Calculated properties

Within rMS-RPBEl, the (0001) surface of Co2GaGe2 [P-3m1] (4.7 Å film) (remark: doubtful) is found to have a work function of 4.70 eV.
Experiment gives undoped SiO2 (phase not stated) a band gap of 8.8 eV. A Sn dopant on a Si site (site 1 of 4) in SiO₂ [No. 1] (substituted fraction x = 1/16) was studied in HSE06, where its theoretical widest gap near the Fermi level equals 6.273 eV and its theoretical gap between filled and empty levels equals 6.273 eV.